Calculations on monoclinic strontium lead oxide (SrPbO₂) [#11] with DFT-r2SCAN yield a V/N of 20.6 Å³ per atom. With DFT-r2SCAN, we obtain for Ti6PdGe [Pm-3] a D_calc of 6.05 g/cm^3, an energy relative to competing phases of 21 meV/atom, an atomization energy per atom of 4.91 eV atom⁻¹ and a DOS at the Fermi level of 1.07 per eV per atom. With r²SCANh, we obtain for triclinic Sr₁₆Ge₇RuO₃₂ [#1] a maximum on-site magnetic moment of 0.98 μ_B and a magnetization of 0.03 T. With r²SCAN+D4, we obtain for the (11-4) surface of VS2Cl2 [P-1] a γ_surf of 0.19 J/m2. With RPBE, we obtain for a (10-17) slab of rhombohedral titanium tungsten carbide (Ti₂W₂C₃) [#166] (slab: large) a RPBE adsorption energy of C of 1.89 eV, a RPBE adsorption energy of O of -1.18 eV and a difference in energy of adsorption (C minus O) at the GGA-RPBE level of 3.071 eV. Calculations on a (0001) slab of hexagonal titanium zinc nitride (Ti₄ZnN₂) [#194] (slab: large) with RPBE yield a RPBE adsorption energy of H of -1.283 eV. With r²SCAN+rVV10, we obtain for SbSeI [Pnma] a calculated lowest direct bandgap of 1.68 eV. With DFT-r2SCAN, we obtain for rhombohedral sodium zirconium oxide (Na₈ZrO₆) [#148] a formation enthalpy of -1.89 eV atom⁻¹. With DD-r²SCANH with spin-orbit coupling, we obtain for scheelite-type LuVO₄ a DD-r²SCANH direct–fundamental gap difference E_g,dir − E_g of 0.00 eV. With r²SCAN+rVV10, we obtain for tetragonal thallium lanthanum telluride (TlLa₄Te₃) [#139] a formation enthalpy of -1.55 eV atom⁻¹. Calculations on monoclinic hafnium vanadium oxide (HfV₃O₉) [#14] with r²SCAN+U yield a formation enthalpy of -2.66 eV atom⁻¹. With RPBE, we obtain for the (001) surface of Tb3Ni4As4 [Immm] (slab: large) a RPBE adsorption energy of C of 2.816 eV. With the study of adsorption in HSE06+D4 (starting from r²SCAN's structures), we obtain for a (001) slab of tetragonal Mg₂WPd₉ intermetallic [#123] an E_ads(C) from HSE06+D4 of 2.38 eV, a HSE06-D4 adsorption energy of CH₃ of 0.78 eV and a ΔΔE_ads(C − CH₃) with the D4-corrected HSE06 hybrid functional of 1.60 eV. With r²SCAN+rVV10, we obtain for lithium at an interstitial site in monoclinic Cd₂Zn₂Te₃Se [#5] a volume change on inserting one Li atom of 19.1 Å3 and a Δμ_tot of the cell upon incorporation of a single Li atom of 0.00 μ_B. With DFT-r2SCAN, we obtain for monoclinic holmium nickel silicide (Ho₂Ni₂Si) [#15] a D_calc of 9.12 g/cm^3, an energy relative to competing phases of 12 meV/atom and a DOS at the Fermi level of 0.57 per eV per atom. With r²SCANh, we obtain for tetragonal lead chromium titanium oxide (Pb₁₆CrTi₁₅O₄₈) [#139] a V/N of 12.1 Å³ per atom. With DFT-r2SCAN, we obtain for monoclinic praseodymium terbium silicide (Pr₂Tb₃Si₄) [#14] an incompressibility of 76 GPa. With r²SCAN+rVV10, we obtain for the (100) surface of Ca2Sb2S5 [P21/c] an IP of 4.69 eV. With DFT-r2SCAN, we obtain for a (10-12) slab of hexagonal Nb₂ReMn₃ intermetallic [#194] a γ_surf of 2.68 J/m2. Calculations on CsFe(SO4)2 [P-3] with r²SCAN+U yield a surface oxygen vacancy formation energy of 2.81 eV. With DFT-r2SCAN, we obtain for a (112) slab of orthorhombic Hf₂Cu₂Ga₃ intermetallic [#63] (remark: on (112), with the saddle 0.55 eV below the gas) a DFT-r2SCAN reaction barrier for H₂O dissociation starting from the free molecule and clean surface of 0.00 eV. Calculations on a (111) slab of cubic lutetium rhodium carbide (LuRh₃C) [#221] with DFT-r2SCAN yield an electron work function of 4.70 eV. With DFT-r2SCAN, we obtain for a (111) slab of tetragonal TaRu₂Pt intermetallic [#123] an electron work function of 4.93 eV. Calculations on Ca2V3O8 [C2/m] with r²SCAN+rVV10 yield a m_e* of 2.19 m_e. Calculations on stannite-type Cu₂HgSnSe₄ with DFT-r2SCAN yield a D_calc of 6.41 g/cm^3, an energy relative to competing phases of -1 meV/atom, an atomization energy per atom of 3.04 eV atom⁻¹ and a DOS at the Fermi level of 0.01 per eV per atom. Measurements on it find a density of 6.45 g/cm³ (tetragonal, experimental density). With DFT-HSE06, we obtain for Mg2Sn3O8 [P63mc] a minimum direct CB1–CB2 splitting near the CBM (HSE06, up to 5 eV) of 1.67 eV. With r²SCAN+rVV10, we obtain for Cd2Sn2AsP3 [C2] a D_calc of 5.06 g/cm^3, an energy relative to competing phases of 2 meV/atom and an atomization energy per atom of 3.08 eV atom⁻¹. Calculations on a (011) slab of orthorhombic Lu₂MnCo₂ intermetallic [#71] with DFT-r2SCAN yield an electron work function of 3.27 eV. With r²SCAN+rVV10, we obtain for rhombohedral MgGeF₆ [#148] a V/N of 11.4 Å³ per atom. With DFT-r2SCAN, we obtain for cubic PbHfO₃ [#221] an electronic contribution to the dielectric constant from r2SCAN of 6.01. Calculations on tetragonal CuGaGeS₄ [#82] with DFT-r2SCAN yield a net magnetization of 0.00 μ_B/atom. With DFT-r2SCAN, we obtain for boron at an interstitial site in NaCl-type InP a volume change on inserting one B atom of 15.4 Å3 and a Δμ_tot of the cell upon incorporation of a single B atom of 0.00 μ_B.